Simulation summary

formula & symmetry & case & functional & remark & isotropic ²⁹Si hyperfine coupling a [MHz] & axial ²⁹Si hyperfine coupling b (A∥ = a + 2b) [MHz] \\
\hline
3C-SiC & F-43m & complex of an interstitial hydrogen atom and antisite carbon on the silicon sublattice ($\mathrm{H_{i}}$–$\mathrm{C_{Si}}$), 3C polytype, charge 0, spin 1/2, about C3v symmetry, nucleus: Si with 4 C at 1.88 to 1.90 Å, 2.63 Å from the atom with the most spin, mean of 3 alike & r2SCAN on HSE06 geometries & the isotropic part lacks core polarization & -46.7 & -2.93 \\
Si & - & complex of substitutional sulfur and substitutional platinum ($\mathrm{S_{Si}}$–$\mathrm{Pt_{Si}}$), charge 0, spin 1, about C3v symmetry, nucleus: Si with 4 Si at 2.36 Å, 3.8 Å from the atom with the most spin, mean of 6 alike & DD-PBE0 on HSE06 geometries & the ground state is unsure; sensitive to the k-mesh; rough, as it's sensitive to the k-mesh; the isotropic part lacks core polarization & -19.9 & -1.79 \\
quartz (SiO$_2$) & P3$_2$21 & complex of sulfur incorporated on the oxygen sublattice and carbon incorporated on the silicon sublattice ($\mathrm{S_{O}}$–$\mathrm{C_{Si}}$), charge -1, spin 1/2, about C1 symmetry, nucleus: Si with 4 O at 1.60 to 1.62 Å, 2.71 Å from the atom with the most spin & DFT-HSE06 & a lower, rearranged state exists; the isotropic part lacks core polarization & -8.92 & -1.89 \\